DFT-PBEsol run on rhombohedral Sn₄SeSO₆ (#160) finished: ΔE_mix vs. R3̄m Sn₂SO₃ and R3̄m Sn₂SeO₃ = 1.008 meV/atom